Simulation summary

At the DFT (r2SCAN) level, Ni2Cu3 (space group R-3m) shows an absorption cross section per unit volume of a small sphere in water from 400 to 700 nm of 19 μm²/μm³ and an absorption cross section per unit volume of a small sphere in water from 700 to 1350 nm of 3.9 μm²/μm³.

According to DFT (r2SCAN), FrNd(SO4)2 (space group P-3, #147) has an electron effective mass m* of 1.90 m₀.